cubic Laves phase SrAl2(100) slab, outermost layer half a plane of Sr, subsurface 2 Al / DFT-r2SCAN / E_vac − EF: 2.7 eV
BaMg2Si2 [I4/mmm], (001) surface, ending in half a plane of Ba over Si / DFT-r2SCAN / E_vac − EF: 2.5 eV